Crystal; Space group; Case; Method; Remark; Result
C4Cl4S3; #2; -; DFT (LDA); doubtful: it includes the strain energy of another functional's geometry; E_f 0.00 eV per atom
Ag4C4N4Te3S; Pm; +4.5% biaxial strain in the (001) plane; Hartree-Fock; doubtful; extinction coefficient at 589 nm 0.000
AlGa4BAs6; #156; -; PET-OMat-S (machine-learned potential); -; "C44 37.31 GPa; VRH Poisson's ratio 0.245; empirical Vickers hardness estimate 6.223 GPa; polycrystalline longitudinal sound velocity 5.043 km/s; polycrystalline transverse sound velocity 2.930 km/s; elastic Debye temperature θ_D 345.0 K"
PtMo3S7Te; #6; -; DFT (LDA); -; density of states N(E) averaged over approximately E_F ± 0.4 eV 0.150 states/eV per atom
Al3Ta5; #140; -; SG4; -; computed E_g 0.00 eV
W; -; -; N12; -; "density of states N(E) averaged over approximately E_F ± 0.4 eV 0.490 states/eV per atom; maximum zone-centre phonon frequency ω_max of the modelled cell 176.7 cm⁻¹"
Y7LuC3N; R3m; at 4.5 GPa; DFT (LDA); -; density of states N(E) averaged over approximately E_F ± 0.4 eV 0.810 states/eV per atom
ordered WS1.5Se0.5; #160; -2.4% biaxial strain in the (0001) plane; PET-MAD-S 1.6+D3(BJ) (machine-learned potential); -; volume 17.8 A^3/atom